{"compound": "SrTe2", "space_group": "I4/mcm", "system": "(100) surface, thickness t = 6.9 Å", "method": "DFT-r2SCAN", "surface energy σ [J/m2]": 0.41}
{"compound": "BaGd2PdO5", "space_group": "P4/mbm", "system": "Rb atom occupying a Ba lattice site, 1 of 4 replaced", "method": "DFT-r2SCAN", "total spin magnetic moment of the cell [μ_B]": 55, "highest spin magnetic moment among all atomic sites [μ_B]": 6.909}
{"compound": "InGa4Bi", "system": "(11-20) surface slab, about 7 Å thick, with tin in place of the outermost gallium", "method": "DFT-HSE06", "remark": "doubtful", "electronic density of states near the Fermi level (within about 0.2 eV) [states/eV per atom]": 0.457}
{"compound": "CsNaPtAs2", "space_group": "Cmcm", "system": "(100) surface, thickness t = 13.6 Å", "method": "HISS", "ionization potential (IP) [eV]": 3.49}
{"compound": "HfZrTa2Si2", "space_group": "I4mm", "system": "(100) surface, 9.5 Å film", "method": "BEEF-vdW", "electronic density of states near the Fermi level (within about 0.2 eV) [states/eV per atom]": 0.876}
{"compound": "MgCu2SiSe4", "space_group": "Pmn21", "system": "Mn atom occupying a Cu lattice site, 1 of 8 replaced", "method": "DFT-HSE06", "computed max. energy gap near E_F [eV]": 1.485, "computed energy gap between occupied and unoccupied states [eV]": 0.188, "total spin magnetic moment of the cell [μ_B]": 4, "highest spin magnetic moment among all atomic sites [μ_B]": 4.349}
{"compound": "Mg3CuAl3Ge2", "space_group": "P-62m", "method": "MS-PBEl", "electronic density of states near the Fermi level (within about 0.4 eV) [states/eV per atom]": 0.276}
{"compound": "SnGe5SeTe5", "space_group": "P1", "system": "Ga atom occupying a Ge lattice site (site 4 of 5), 1 of 10 replaced", "method": "SevenNet-0 (machine-learned potential)", "ΔE_sub [eV]": -0.11}
{"compound": "MnPtF6", "space_group": "R-3", "system": "(10-10) surface, 4.5 Å film", "method": "DFT-HSE06", "remark": "not the ground state", "computed electronic band gap [eV]": 1.16}
{"compound": "Sr2CrN3", "space_group": "P-1", "system": "(001) surface, thickness t = 18.1 Å", "method": "DFT-PBEsol", "electron affinity (EA) [eV]": 2.56}
{"compound": "Sr2NiCuP2", "space_group": "P-6m2", "system": "neutral P interstitial, 24-atom cell", "method": "r2SCAN+SOC", "electronic density of states near the Fermi level (within about 0.4 eV) [states/eV per atom]": 0.281}
{"compound": "SrMg5Se6", "space_group": "C2/m", "method": "DFT (LDA)", "remark": "doubtful: it includes the strain energy of another functional's geometry", "ΔH_f [eV/atom]": -1.39}